DFT results

Crystal & Symmetry & Theory & Enthalpy of mixing ΔH$_{mix}$ from the R3m end members Ge$_{3}$Si and Sn$_{3}$Si [meV atom⁻¹] \\
\hline
Sn2GeSi & Cm & vdW-DF-C09 & 6.022 \\